First-principles data

At the DFT-PBEsol level, CaSnMoO6 [P312, trigonal] shows a lowest optical-branch frequency at the BZ center (negative for an imaginary mode) of 45.24 cm-1, a ⟨ε∞⟩ of 4.929, a static refractive index n(0) averaged over directions of 2.220 and a birefringence (ne − no) of -0.408.
At the DFT (r2SCAN) level, LaYAl2O6 [R32, rhombohedral] (under uniaxial strain of +1.2% in the [11-20] direction) shows a volume per atom of 10.6 Å^3/atom.